DFT results

adsorbate-free Pt(111) surface, ordered monolayer of the phosphonic acid C2H7O3P (R-PO(OH)2 → RPO3H* + ½ H2, R = ethyl), 4.28 molecules per nm², 2 per cell | rev-vdW-DF2 (remark: not checked against measurements) | reaction energy per molecule relative to the uncoated surface and gas-phase molecules (negative = favorable): -0.94 eV | area-normalized reaction energy with respect to the uncoated substrate and the vapor (negative values favorable): -4.0 eV/nm² | work function of the bare surface: 5.99 eV